Calculated properties

According to GGA-PBEsol, SrMgTe2 [R-3m] has a low-frequency dielectric constant of 15.4.
At the GGA-PBEsol level, Ge3Se4O2 [P1] (+2.4% biaxial strain in the (010) plane) shows a low-frequency dielectric constant of 13.5.
At the r²SCAN level, CsK2InCl6 [R3] shows a low-frequency dielectric constant of 5.5.
According to r²SCAN, ordered Hg0.25Zn0.75S [R3m, No. 160] (remark: doubtful) has a low-frequency dielectric constant of 11.1.
According to r²SCAN, TiPdGe [F-43m] (remark: doubtful) has a low-frequency dielectric constant of 25.0.
At the r²SCAN level, SrZrF6 [Fm-3m] shows a low-frequency dielectric constant of 5.1.
According to r²SCAN, LiScSn2O6 [R3, No. 146] has a low-frequency dielectric constant of 13.7.
According to r²SCAN, Sr6Te2S3Se [C2, No. 5] has a low-frequency dielectric constant of 12.0.
According to GGA-PBEsol, Cd4SrO5 [I4/m, No. 87] (remark: doubtful) has a low-frequency dielectric constant of 23.2.
At the r²SCAN level, Ga2Se5 [I4/m] shows a low-frequency dielectric constant of 25.4.
At the PBEsol+D3(BJ) level, yttrium fluorosulfide [P63mc, No. 186] shows a low-frequency dielectric constant of 11.4.
At the GGA-PBEsol level, ordered GaSe0.75S1.25 [P1, No. 1] (-1.2% equibiaxial strain in (001)) (remark: doubtful) shows a low-frequency dielectric constant of 12.8.
At the r²SCAN+D3(BJ)-ATM level, Sr2AlAsO6 [Fm-3m, No. 225] (uniaxial ε_[111] = +2%, ε⊥ = 0) shows a low-frequency dielectric constant of 18.5.
At the GGA-PBEsol level, ordered Cs0.25K0.75HO [P1, No. 1] (remark: doubtful: it relaxed to a cell whose proportions differ from the given one's by over 8%) shows a low-frequency dielectric constant of 10.6.
According to r²SCAN, ordered LiMg0.5Hg0.5F3 [R3, No. 146] has a low-frequency dielectric constant of 8.7.
At the r²SCAN level, tetragonal potassium azide [I4/mcm, No. 140] shows a low-frequency dielectric constant of 5.2. Experimentally, KN3 (I4/mcm) has a static permittivity of 6.9.
At the r²SCAN level, ordered CaAl2Se1.5S2.5 [P1, No. 1] shows a low-frequency dielectric constant of 11.1.
According to r²SCAN, FrLiHgS2 [I-4m2, No. 119] (applied [110]–[001] shear of +2.25%) has a low-frequency dielectric constant of 13.3.
At the r²SCAN level, Mg2Sb2O7 [C2/m] shows a low-frequency dielectric constant of 9.8.
According to GGA-PBEsol, Lu2Sc2InN5 [R3m, No. 160] (remark: doubtful) has a low-frequency dielectric constant of 55.5.
According to GGA-PBEsol, ordered ZnS0.6Te0.2Se0.2 [P1, No. 1] has a low-frequency dielectric constant of 10.1.
At the r²SCAN+D3(BJ) level, YHgO6I [P312] (on the lattice of AcHgO6I) shows a low-frequency dielectric constant of 40.6.
At the GGA-PBEsol level, CdZn2PBr3 [Pm, No. 6] shows a low-frequency dielectric constant of 8.7.
At the GGA-PBEsol level, Ba2SeTe [P4/mmm] shows a low-frequency dielectric constant of 15.5.